Simulation summary

PBEsol predicts that V3In (space group Pm-3n) has a density of states within about 0.2 eV of the Fermi energy of 1.940 states/eV per atom, a spin polarisation of the electronic states near the Fermi level of -4.75 % and a largest on-site spin moment of 0.090 μB.